Simulation summary

According to GGA-PBE, ordered BaZr₀.₅Ti₀.₅O₃ (P4/mmm) has a mean electron effective mass of 0.65 m_e.
At the GGA-PBEsol level, ordered Mg₀.₅Zn₀.₅O (Cm) ((001) biaxial strain, ε = -3%) shows a mean electron effective mass of 0.26 m_e.
According to GLLB-SC, Ge₂Bi₂Te₅ (Cm) has a mean electron effective mass of 0.12 m_e.
At the GGA-PBE level, InGaScAlO6 (R3) (-1.5% uniaxial strain along [0001]) shows a mean electron effective mass of 0.34 m_e.
According to LDA, InGa3Al2N6 (Cm) has a mean electron effective mass of 0.22 m_e.
At the GGA-PBE level, β-trisilicon tetranitride ((0001) biaxial strain, ε = +1%) (remark: doubtful) shows a mean electron effective mass of 0.76 m_e. In experiments on Si3N4 (amorphous), the electron mass is 0.5 m_e (film, approximate value).
At the LDA level, ordered Ba₀.₅Sr₀.₅TiO₃ (P4/mmm) ((001) biaxial strain, ε = +3%) shows a mean electron effective mass of 0.57 m_e.
According to LDA, a nanosheet of indium(II) selenide (strained +3% along both in-plane axes) has a mean electron effective mass of 0.16 m_e.
According to GGA-PBEsol, ZrSnSe₄ (I-4) has a mean electron effective mass of 0.67 m_e.
At the GGA-PBE level, Na4PbO4 (P-1) shows a mean electron effective mass of 0.38 m_e.
According to PBEsol+U, HfGeSi₂O₈ (Immm) has a mean electron effective mass of 0.36 m_e.
At the GGA-PBE level, Cd₃InScO₆ (R3m) shows a mean electron effective mass of 0.17 m_e.
At the r²SCAN level, zinc silicon nitride (P3m1) shows a mean electron effective mass of 0.22 m_e.
According to GGA-PBEsol, ordered Hf₀.₄Zr₀.₆O₂ (I4/mmm) ((001) biaxial strain, ε = +1.2%) has a mean electron effective mass of 0.81 m_e.
According to GLLB-SC, rock-salt ZnO (Fm-3m) (+0.8% biaxial strain in the (001) plane) has a mean electron effective mass of 0.22 m_e. When unstrained ZnO (P63mc) is measured, the electron mass is 0.24 m_e (298 K).
At the GGA-PBEsol level, LiCuTa2O6 (R32) shows a mean electron effective mass of 0.61 m_e.
At the r²SCAN level, titanium(IV) oxide (P3₁21) shows a mean electron effective mass of 1.21 m_e. In experiments on TiO2 (anatase, I41/amd), the electron mass is 1 m_e (single crystal).
According to revPBE, ordered Sn₀.₅Si₀.₅C (P6₃mc) has a mean electron effective mass of 0.31 m_e.
According to GGA-PBE, CaMnO₂ (C2/m) ((001) biaxial strain, ε = -0.8%) has a mean electron effective mass of 0.99 m_e.
At the GGA-PBE level, Sc₂InBN₄ (P3m1) shows a mean electron effective mass of 0.23 m_e.
According to GFN1-xTB (tight binding), TiSi₅N₈ (I-4) (pressurized to 6 GPa) has a mean electron effective mass of 3.64 m_e.
At the GGA-PBEsol level, Li2GeMoO6 (R-3) (at 6 GPa) (remark: doubtful) shows a mean electron effective mass of 1.48 m_e.
At the LDA level, ordered Sn₀.₂₅Si₀.₇₅O₂ (Fmm2) (pressurized to 1 GPa) shows a mean electron effective mass of 0.88 m_e.
At the PBE+D3(BJ) level, ZrPtS4 (P2/m) (-1.5% biaxial strain in the (100) plane) shows a mean electron effective mass of 0.46 m_e.
At the PBE+D3(BJ) level, AlB₇N₈ (Cm) (remark: doubtful) shows a mean electron effective mass of 0.94 m_e.
According to WC, ordered Hg₀.₂₅Zn₀.₇₅S₀.₅Se₀.₅ (Amm2) ((010) biaxial strain, ε = +1%) has a mean electron effective mass of 0.08 m_e.
At the GGA-PBEsol level, HfZrO4 (Pc) (+2% biaxial strain in the (010) plane) shows a mean electron effective mass of 1.95 m_e.
At the GGA-PBEsol level, Ca₄HfN₄ (P-1) ((100) biaxial strain, ε = +1%) shows a mean electron effective mass of 0.38 m_e.
At the GGA-PBEsol level, HfZrGe2O8 (I-4) shows a mean electron effective mass of 0.77 m_e.
According to GLLB-SC, In₂GaP₃ (P3m1) (-0.75% [0001] uniaxial strain) has a mean electron effective mass of 0.12 m_e.
At the GGA-PBE level, ordered Ga₀.₅Al₀.₅N (P3m1) shows a mean electron effective mass of 0.27 m_e.
At the GGA-PBEsol level, Al₂Ga₄P₃As₃ (P1) (remark: doubtful) shows a mean electron effective mass of 0.35 m_e.